First-principles data

Task: estimate the HSE06 result for TiSiCSn (R3m, No. 160) (remark: doubtful: the run may have ended in a false, metastable or unconverged electronic or spin state; without LO-TO splitting).
Answer: top optical phonon 852 cm-1

Q: What does r²SCAN give for Ga3NPSb (P3m1, No. 156) ([0001], [11-20] shear strain component = +0.75%) (remark: without LO-TO splitting)?
A: The top optical phonon is 579 cm-1.

Task: estimate the GGA-PBEsol result for L12 Pt3In (+0.8% biaxial strain parallel to (111)) (remark: without LO-TO splitting).
Answer: top optical phonon 185 cm-1

Q: What does r²SCAN give for Pd5Ag3 (Cmmm, No. 65) (ε_[010] = +0.8%, uniaxial) (remark: without LO-TO splitting)?
A: The top optical phonon is 201 cm-1.

Task: estimate the MACE-MPA-0 (machine-learned potential) result for CrNi5 (Cmmm, No. 65) (remark: without LO-TO splitting).
Answer: top optical phonon 260 cm-1

Task: estimate the GGA-PBEsol result for Li2Ta2SeS3 (P3m1) (-0.75% uniaxial strain along [1-100]) (remark: without LO-TO splitting).
Answer: top optical phonon 452 cm-1

Task: estimate the LDA result for TiOs2Sn (Fm-3m) (remark: without LO-TO splitting).
Answer: top optical phonon 221 cm-1

Task: estimate the HSE12s result for MoPt3Al2 (P4/mmm, No. 123) (remark: without LO-TO splitting).
Answer: top optical phonon 361 cm-1

Task: estimate the LDA result for Mg2PdIn (P4/mmm, No. 123) (remark: without LO-TO splitting).
Answer: top optical phonon 305 cm-1

Task: estimate the r²SCAN+D3(BJ) result for PdSe2I6 (P-1, No. 2) (pressurized to 4 GPa) (remark: without LO-TO splitting).
Answer: top optical phonon 243 cm-1

Task: estimate the HSE06 result for IrNiCuAl (F-43m, No. 216) (remark: without LO-TO splitting).
Answer: top optical phonon 319 cm-1

Q: What does r²SCAN give for YZrF6 (Fm-3m, No. 225) (remark: without LO-TO splitting)?
A: The top optical phonon is 530 cm-1.